r2SCAN+rVV10 gives As47Ge22Se31 glass (remark: a learned potential made the glass; this method failed its lab check; its conductivities tend to be low) an Allen–Feldman κ at 600 K of 0.172 W/m·K.
r2SCAN with HSE06's shift gives amorphous Bi40Al34Hf26 oxide (remark: a learned potential made the glass) a calculated E_Tauc of 3.546 eV and a refractive index n at λ = 633 nm of 2.166.